DFT results

RPBE ΔSCF on r2SCAN+rVV10 geometries run on Co(0001) (clean surface), surface Co atom (bonded to 9 Co, and to N of the adsorbate; 0.2 Å above the adsorbate-free surface's top heavy atom) beside intact adsorbed BuNH2, surface concentration Γ = 1.19 nm⁻² (remark: its lab check passed, but had no case like this; its calibration, in a metal, may not carry over; about the mean of a spin-split line) finished: Co 2p3/2 core-level binding energy relative to EF (calibrated against one experimental peak) = 778.19 eV